First-principles data

Calculations on a wurtzite-phase Ga0.67Sc0.33N (0001) layer between two grounded Ru-terminated RuAl (001) contacts (8 cation planes thick, ordered alloy with zigzag chains of the rarer cation, CsCl-type RuAl strained to fit the film, single domain, at the interface that the polarization points away from) with r2SCAN+rVV10 (remark: not checked against measurements; an interface reacted) yield a surface density of contacts between the film's N and the electrode's Ru of 14.1 per nm², a shortest N(film)–Ru(electrode) distance of 2.01 angstrom, a ⟨d⟩ of N(film)–Ru(electrode) contacts of 2.13 angstrom, a surface density of contacts between the film's Ga and the electrode's Ru of 11.7 per nm², a shortest Ga(film)–Ru(electrode) distance of 2.63 angstrom and a ⟨d⟩ of Ga(film)–Ru(electrode) contacts of 2.97 angstrom.

With RPBE ΔSCF on r2SCAN+rVV10 geometries, we obtain for an N atom (in NH; bonded to H, and to 3 Rh of the surface) of the adsorbed product of the step NH2* → NH* + H* (earlier: NH2 is adsorbed alone) on clean Rh(111) (coverage 1.01 per nm²) (remark: not checked against measurements; the product may have lower forms) an E_B(N 1s) + Φ(adsorbate-free surface) − E_B(N 1s of N bonded to 3 H in gas-phase NH3) of -2.86 eV.

Calculations on the point defect Co_Hf in hafnon (HfSiO4) (charge -1, spin 2, about C2v symmetry, nucleus: O with 1 Si at 1.59 Å and 1 Hf at 2.01 Å, 2.64 Å from the atom with the most spin, mean of 2 alike) with HSE06 hybrid DFT yield a p-orbital spin population in the atom's PAW sphere of 0.015 electrons.

Calculations on NH3 adsorbed on Mo(321) precovered with 1.2 PhEt per nm² (1.67 nm² cell, PhEt: ethylbenzene) with rev-vdW-DF2 yield a shortest N–Mo bond length between adsorbate and surface of 2.29 angstrom and a max. N-H bond length (adsorbate) of 1.03 angstrom.

With LAK on r2SCAN geometries, we obtain for a Zn atom (bonded to 4 O at 1.92 to 2.12 Å) in amorphous gallium-zinc oxide (1:5 Ga:Zn) (defect-free, quenched sample 6) (remark: such values missed their lab check; a learned potential made the glass) a ⁶⁷Zn C_Q of 27.1 MHz.

Calculations on an intermediate of the gas-phase reaction Hf(CH3O)3Cp + SiH(OSiH3)3 → HfH(CH3O)2Cp + Si(OCH3)(OSiH3)3 (singlet, with both the old and the new bonds; second reactant: a molecular model of a hydride; surface modeled: silica) with ωB97X-D3(BJ) yield a length of the Hf–O bond that is cleaved in the reaction of 2.11 angstrom, a MBO(Hf–O) for the bond broken during the reaction of 0.54, a length of the Si–H bond that is cleaved in the reaction of 1.54 angstrom, a MBO(Si–H) for the bond broken during the reaction of 0.73, a hafnium–hydrogen distance for the bond that the reaction forms of 2.15 angstrom and a Hf-H MBO (bond formed on reaction) of 0.22.

Calculations on a C atom (in CH3O; bonded to 3 H and O) of reacted SiMe3(OMe) (split into C3H9Si (on N) and CH3O (on Ta)) on clean c-TaN(100) with a distorted structure (coverage 0.65 per nm²) with r2SCAN ΔSCF on r2SCAN+rVV10 geometries (remark: its lab check passed, but had no case like this; the thin slab distorts; the surface is metastable, as it has a lower form; the slab is probably too thin, so it may be 0.4 eV off; other products may be lower) yield a BE(C 1s) relative to the Fermi edge with single-line experimental calibration of 286.78 eV.

With r2SCAN+rVV10, we obtain for the reaction NH2(g) + H* → NH3(g) (abstraction by a radical) at a surface C atom on H-covered 4H-SiC(000-1) (0.98 nm² cell) a TS bond length of the new N-H bond of 1.42 angstrom, a saddle-point distance R(C···H) of the bond broken in the reaction of 1.23 angstrom and a lower bound on the magnitude of the unstable-mode frequency at the transition state of 777 cm-1.

Calculations on Ga on As's site next to a vacancy of As in zinc-blende GaAs (space group F-43m) (charge +2, spin 1/2, about Cs symmetry, nucleus: Ga with 4 Ga at 2.35 to 2.46 Å, part of the defect and with the most spin) with PBEsol on HSE06 geometries (remark: probably depends on the cell's size) yield a net unpaired spin inside the atomic Voronoi polyhedron of 0.167 electrons.

With PBEsol ΔSCF on r2SCAN+rVV10 geometries, we obtain for a surface Ti atom (bonded to 8 Si, and to Cl of the adsorbate; 0.1 Å above the adsorbate-free surface's top heavy atom; one of 2 alike) beside reacted SnCl4 (split into Cl2Sn (on Si and Ti) and 2 × Cl (on Ti)) on clean (001)-oriented C54 TiSi2 surface (coverage 0.64 per nm²) (remark: its lab check passed, but had no case like this; the thin slab distorts; the surface is metastable, as it has a lower form; other products may be lower) a ΔE_B(Ti 2p3/2) relative to the substrate line of 0.84 eV.

With PBEsol ΔSCF on r2SCAN+rVV10 geometries, we obtain for a C atom (in C2H6Al; bonded to 3 H and Al; C-Al 1.99 Å) of the adsorbed product of the step O-H* + AlMe3 → O-AlMe2* + CH4 on hydroxylated bixbyite Y2O3(111) surface with 3.1 bridging OH groups per nm² (coverage 0.52 per nm²) (remark: not checked against measurements; the product may have lower forms) a ΔE_B(C 1s) relative to gaseous Me3Al (reference C bound to 3 H and Al) of -1.97 eV.

Calculations on H loss from Si3H8* to give SiH3SiHSiH3* and H* on the Si-terminated (10-12) facet of NbSi2 already carrying 5.2 I adatoms per nm² (1.53 nm² cell) with optB88-vdW//rev-vdW-DF2 (remark: the same calculation in rev-vdW-DF2 missed its lab check on clean surfaces' barriers; an adsorbed state may be short-lived; the layer rearranges into a higher form than its reference, and a lower one may exist) yield a transition-state energy relative to the adsorbed reactant of 0.51 eV.